Compound; Symmetry; System; Theory; Result
MgAgCsTe2; No. 119; -1.5% [100] uniaxial strain; hybrid DFT (HSE06); calculated band-gap energy 2.43 eV
InAl4CuO8; No. 160; -; DFT (PBEsol); lowest optical-branch frequency at the BZ center (negative for an imaginary mode) 78.84 cm^-1
Ni5Ta; No. 216; -; hybrid DFT (HSE06); electronic DOS in a window of about ±0.2 eV centered on the Fermi energy 0.435 states/eV per atom
Ga3Rh6Zr2Hf; No. 71; -; optPBE-vdW; electronic DOS in a window of about ±0.4 eV centered on the Fermi energy 0.331 states/eV per atom
Sc2C; No. 194; -; DFT (LDA); calculated band-gap energy 0.00 eV
CoRhTa; No. 194; -; DFT (r2SCAN); "length of lattice vector a 4.230 Å; cell parameter along the c axis 5.286 Å; theoretical density 13.90 g/cm3; ⟨d_NN⟩ 2.509 Å; shortest Rh nearest-neighbour distance 2.643 Å; longest Rh bond length in the first coordination shell 2.777 Å"
ZrHf3CN3; No. 25; -; DFT (PBEsol); "G_VRH 178.8 GPa; polycrystalline Young's modulus (Hill) 439.8 GPa; Hill-averaged Poisson ratio 0.229; polycrystalline longitudinal sound velocity 6.502 km s⁻¹; polycrystalline shear wave velocity 3.853 km s⁻¹; elastic Debye temperature θ_D 559.2 K"
CuCa2O2Cl; No. 166; -; DFT (PBEsol); ε_s 8.2